Simulation summary

| Crystal | Symmetry | Case | Theory | Formation energy E$_{f}$ [eV] |
|---|---|---|---|---|
| Mg2TlIn5Si2As2P8 | P-421m | neutral Mg vacancy, Mg-rich | DFT (r2SCAN) | 4.0 |